Computed values

BaAg2CuF8 in I-4 was studied in DFT (LDA), where its mean density of states in a window of roughly ±0.4 eV centred on EF equals 0.371 states/eV per atom and its largest local spin magnetic moment μ_spin equals 0.000 Bohr magnetons.

A neutral In vacancy in BaAg3In4 in P4/mmm (32-atom cell) was studied in optPBE-vdW, where its mean density of states in a window of roughly ±0.4 eV centred on EF equals 0.458 states/eV per atom.

Within DFT-PBEsol, Fe3Co5Ni2 in Cm is found to have a mean density of states in a window of roughly ±0.4 eV centred on EF of 1.229 states/eV per atom, a spin polarisation near the Fermi level of -30.23 % and a largest local spin magnetic moment μ_spin of 2.400 Bohr magnetons.

Within DFT-PBEsol, the Cu_Co defect (12-fold site) in antiperovskite tetracobalt nitride (1 in every 32 substituted) is found to have a mean density of states in a window of roughly ±0.4 eV centred on EF of 1.130 states/eV per atom, a spin polarisation near the Fermi level of -66.68 %, a total spin moment ms of the cell of 47.16 Bohr magnetons and a largest local spin magnetic moment μ_spin of 1.961 Bohr magnetons.